Compound  Case  Functional  Local magnetic moment on the Mn solute [Bohr magnetons]
Mn substituting for Sc at the Σ11 (113)[1-10] symmetric tilt grain boundary in L12 Al3Sc  1.81 solute atoms per nm²  DFT-PBEsol  2.83